BaLaCuS3 in Pnma by r2SCAN with the gap of HSE06, with independent particles → optical constant k of the film at 193 nm 1.39, film RI at 193 nm 2.48
AgCuVO4 in Pnma by r2SCAN with the gap of HSE06, with independent particles → optical constant k of the film at 193 nm 1.05, film RI at 193 nm 2.51
delafossite cuprous ferrite in R-3m by r2SCAN+U with the gap of HSE06, with independent particles → optical constant k of the film at 193 nm 1.52, film RI at 193 nm 1.66
HfCo2B2 in I4/mmm by r2SCAN, with independent particles → optical constant k of the film at 193 nm 1.70, film RI at 193 nm 2.09, film thickness required to reach an optical density of 3 at 193 nm 62 nm
strontium lanthanum gallate in P2_12_12_1 by r2SCAN with the gap of HSE06, with independent particles → optical constant k of the film at 193 nm 0.18, film RI at 193 nm 2.57
TiW3P4 in Pm by r2SCAN, with independent particles → optical constant k of the film at 193 nm 2.38, film RI at 193 nm 2.46, film thickness required to reach an optical density of 3 at 193 nm 43 nm
Bi3InSe6 in R3m by r2SCAN with the gap of HSE06, with independent particles → optical constant k of the film at 193 nm 1.63, film RI at 193 nm 0.99
CdSnBiSb in R3m by r2SCAN+rVV10, with independent particles → optical constant k of the film at 193 nm 1.93, film RI at 193 nm 0.82
ScV3O9 in C2/c by r2SCAN+U with the gap of HSE06, with independent particles → optical constant k of the film at 193 nm 1.13, film RI at 193 nm 1.68
Au2Ga3 in P6_3/mmc by r2SCAN, with independent particles → optical constant k of the film at 193 nm 1.71, film RI at 193 nm 1.02, film thickness required to reach an optical density of 3 at 193 nm 66 nm
MnZn8 in I4/mmm by r2SCAN, with independent particles → optical constant k of the film at 193 nm 2.01, film RI at 193 nm 0.43, film thickness required to reach an optical density of 3 at 193 nm 59 nm
Ni3InGe2 in P6/mmm by r2SCAN, with independent particles → optical constant k of the film at 193 nm 2.33, film RI at 193 nm 1.43
LaNi2Sn2 in I4/mmm by r2SCAN, with independent particles → optical constant k of the film at 193 nm 2.31, film RI at 193 nm 1.52, film thickness required to reach an optical density of 3 at 193 nm 47 nm
B2 CoAl in Pm-3m by r2SCAN, with independent particles → optical constant k of the film at 193 nm 2.01, film RI at 193 nm 2.47
TiAsTe in Immm by r2SCAN+rVV10, with independent particles → optical constant k of the film at 193 nm 1.86, film RI at 193 nm 1.43, film thickness required to reach an optical density of 3 at 193 nm 59 nm
Y6N5 in C2/m by r2SCAN, with independent particles → optical constant k of the film at 193 nm 1.13, film RI at 193 nm 2.30, film thickness required to reach an optical density of 3 at 193 nm 92 nm
SrMg4Tl2 in P4_2/mnm by r2SCAN, with independent particles → optical constant k of the film at 193 nm 1.60, film RI at 193 nm 0.41
YHf5N6 in C2/m by r2SCAN, with independent particles → optical constant k of the film at 193 nm 1.30, film RI at 193 nm 2.47, film thickness required to reach an optical density of 3 at 193 nm 80 nm
Ba2BiO4 in I4/mmm by r2SCAN, with independent particles → optical constant k of the film at 193 nm 1.00, film RI at 193 nm 2.06, film thickness required to reach an optical density of 3 at 193 nm 105 nm
La2Ag5Al5 in Pmmm by r2SCAN, with independent particles → optical constant k of the film at 193 nm 1.82, film RI at 193 nm 0.93, film thickness required to reach an optical density of 3 at 193 nm 62 nm
Sr4Ag3Zn in Pmm2 by r2SCAN, with independent particles → optical constant k of the film at 193 nm 1.16, film RI at 193 nm 1.05, film thickness required to reach an optical density of 3 at 193 nm 96 nm
CoGa4 in R-3m by r2SCAN, with independent particles → optical constant k of the film at 193 nm 2.09, film RI at 193 nm 0.94
Mn2Pd5Cu in I4/mmm by r2SCAN, with independent particles → optical constant k of the film at 193 nm 1.66, film RI at 193 nm 1.02, film thickness required to reach an optical density of 3 at 193 nm 68 nm
Sb4Te3 in R-3m by r2SCAN+rVV10, with independent particles → optical constant k of the film at 193 nm 1.43, film RI at 193 nm 1.18